Task: estimate the binary-encounter-Bethe (BEB) theory on Hartree-Fock orbitals with an ωB97M-V threshold result for gaseous RuH2Cl (name: chlorodihydridoruthenium) (remark: not checked against measurements; Hartree-Fock's electronic state may differ from DFT's; a species has a lower, rearranged form).
Answer: σ_ion (total, electron impact, 70 eV) 9.49 Å², σ_ion (total, electron impact, 100 eV) 9.21 Å², σ_ion (total, electron impact, 200 eV) 7.35 Å², σ_ion (total, electron impact, 500 eV) 4.34 Å² and σ_ion (total, electron impact, 1000 eV) 2.64 Å²

Task: estimate the binary-encounter-Bethe (BEB) theory on Hartree-Fock orbitals with an ωB97M-V threshold result for gaseous SbBr2 (name: antimony dibromide) (remark: not checked against measurements).
Answer: σ_ion (total, electron impact, 70 eV) 12.3 Å², σ_ion (total, electron impact, 100 eV) 11.3 Å², σ_ion (total, electron impact, 200 eV) 8.30 Å², σ_ion (total, electron impact, 500 eV) 4.57 Å² and σ_ion (total, electron impact, 1000 eV) 2.70 Å²

Q: What does binary-encounter-Bethe (BEB) theory on Hartree-Fock orbitals with an ωB97M-V threshold give for gaseous Ru(O2CH) (name: (formato)ruthenium) (remark: not checked against measurements; Hartree-Fock's electronic state may differ from DFT's)?
A: The σ_ion (total, electron impact, 70 eV) is 10.5 Å², the σ_ion (total, electron impact, 100 eV) is 10.6 Å², the σ_ion (total, electron impact, 200 eV) is 8.93 Å², the σ_ion (total, electron impact, 500 eV) is 5.53 Å² and the σ_ion (total, electron impact, 1000 eV) is 3.42 Å².

Task: estimate the binary-encounter-Bethe (BEB) theory on Hartree-Fock orbitals with an ωB97M-V threshold result for gaseous Zn(OMe) (name: methoxozinc) (remark: not checked against measurements).
Answer: σ_ion (total, electron impact, 70 eV) 7.40 Å², σ_ion (total, electron impact, 100 eV) 7.40 Å², σ_ion (total, electron impact, 200 eV) 6.29 Å², σ_ion (total, electron impact, 500 eV) 4.05 Å² and σ_ion (total, electron impact, 1000 eV) 2.59 Å²